Calculated properties

Li2ZnO2 (P-3m1) / r²SCAN / D_calc 4.30 g/cm3 / energy relative to competing phases 58 meV per atom / cohesive energy of the solid 3.87 eV/atom